First-principles data

crystal, space group, method, theoretical widest gap near the Fermi level [eV], theoretical gap between filled and empty levels [eV], expt.
InGaZnO4, R3m, RPBE, 1.502, 1.502, InGaZnO4 (phase not stated): band gap 3.4 eV
HfZrS2Se2, P-3m1, PBE0@PBE, 1.852, 1.852, -